Within r²SCAN, CsZnPH4Br4 (P21/c) is found to have a V/N of 25 Å3/atom.

CrYTeO₆ (No. 163) was studied in r²SCAN, where its calculated bandgap equals 2.8 eV.

Within G0W0@r2SCAN (with r2SCAN's spin-orbit coupling added), AgCsSiTe₃ (No. 12) is found to have a calculated minimum direct band gap (G0W0+SOC) of 2.08 eV and a calculated G0W0+SOC direct–fundamental gap difference of 0.04 eV.

Within HSE, copper magnesium oxide (Cu₂MgO₄) (No. 88) is found to have a calculated bandgap of 2.1 eV.

Within r²SCAN, bismuth magnesium scandium oxide (BiMg₂ScO₆) (No. 146) is found to have a bulk modulus K of 146 GPa.

The (110) surface of Ni2ZnGa (P4/mmm) was studied in r²SCAN, where its hydrogen adsorption energy calculated with the r²SCAN functional equals -0.59 eV, its r²SCAN adsorption energy of CH₃ equals 0.74 eV and its E_ads(H) − E_ads(CH₃) (r²SCAN) equals -1.33 eV.

Within r²SCAN, LiMgAlO3 (P3112) is found to have a r2SCAN high-frequency relative permittivity of 3.01.

Within r2SCAN+rVV10, Al₂CuPN₄ (No. 121) is found to have a magnetic moment of 0.0 μB per atom.

Within r2SCAN+rVV10, Ba11Ga9C60 (Amm2) is found to have a heat of formation of -0.1 eV atom⁻¹.

Within r²SCAN, the (111) surface of BeWO4 (Pm-3n) is found to have a surface energy γ of 0.3 J/m2.

Ba₅Nb₂O₁₁ (No. 63) was studied in HSE, where its calculated bandgap equals 4.1 eV.

tin tantalum sulfide (SnTaS₃) (No. 1) was studied in r2SCAN+rVV10, where its V/N equals 23 Å3/atom.

barium beryllium oxide (BaBeO₂) (No. 64) was studied in r²SCAN, where its calculated bandgap equals 4.6 eV.

Within r2SCAN+rVV10, CdMgPb₂Te₂O₁₂ (No. 147) is found to have a modulus of rigidity (G) of 53 GPa and a Young modulus of 138 GPa.

The (111) surface of Zn3GeTe5 (P1) was studied in r2SCAN+rVV10, where its surface energy γ equals 0.4 J/m2.

Experimentally, Zn2GeO4 (R-3) has a band gap of 4.68 eV. Within an optimally tuned hybrid with spin-orbit coupling, Zn2GeO4 (R-3) is found to have a calculated bandgap of 5.3 eV.

Within r2SCAN+rVV10, the (010) surface of GdCd7Zn8AsTe7Se8 (Cm) is found to have a surface energy γ of 0.6 J/m2.

Within r²SCAN, Zn21NiIn2Te24 (Pm) is found to have a modulus of rigidity (G) of 24 GPa and a Young modulus of 62 GPa.

The (2 2 1) surface of intermetallic Sc₃WRu₄ (No. 123) was studied in r²SCAN, where its work function Φ equals 3.6 eV.

In the lab, SrSiO3 (C2/c) shows a density of 3.65 g/cm³ (monoclinic). Within r2SCAN+rVV10, alpha-SrSiO₃ (No. 15) is found to have a ρ of 3.69 g/cm^3, an energy relative to the most stable decomposition products of -45 meV/atom and an E_coh per atom of 6.37 eV atom⁻¹.

Within r²SCAN, Si₃As₂O₉ (No. 217) is found to have a magnetic moment of 0.0 μB per atom.

Within r2SCAN+rVV10, magnesium zinc telluride (MgZnTe₂) (No. 160) is found to have a V/N of 31 Å3/atom.

sodium tungsten oxide (Na₂W₂O₇) (No. 64) was studied in r²SCAN, where its mean specific surface energy of the Wulff polyhedron equals 0.54 J/m2, its largest {hkl} Wulff area fraction equals 30 %, its particle flatness (Wulff model) equals 1.19, its elongation of the Wulff polyhedron equals 1.12, its particle sphericity from the Wulff construction equals 0.94 and its E_f of a 5 nm nanoparticle equals -2.276 eV atom⁻¹.

The (0 0 1) surface of Sc₁₀Y₂K₂Ge₃S₁₂ (No. 12) was studied in r²SCAN, where its surface energy γ equals 0.3 J/m2.